First-principles data

Q: What does HISS give for N on O's site near the interface of amorphous Al2O3 on amorphous InGa3Zn2O8 (1.8 Å into the amorphous Al2O3 from interface 1, at a site bonded to 2 Al + 1 Ga) (remark: one site in one model; includes a wider rearrangement of the stack; the same calculation in HSE06 missed its lab check)?
A: The defect level (+2/+1) above E$_{V}$ of a-InGa$_{3}$Zn$_{2}$O$_{8}$ is 2.51 eV.

Task: estimate the HISS result for O interstitial near the amorphous HfO$_{2}$/amorphous InGa$_{3}$Zn$_{2}$O$_{8}$ interface (4.1 Å into the amorphous HfO2 from interface 2, bonded to 2 Hf + 1 O at charge 0, bonded to 5 Hf at charge -2) (remark: one site in one model; not converged with the cell's size; its depth differs with its charge; the same calculation in HSE06 missed its lab check).
Answer: defect level (0/-2) above E$_{V}$ of a-InGa$_{3}$Zn$_{2}$O$_{8}$ 2.34 eV